compound  symmetry  method  remark  total magnetic moment per atom [Bohr magnetons per atom]
CuOsO4  I4_1md, no. 109  r²SCAN  the magnetic order is undecided  0.01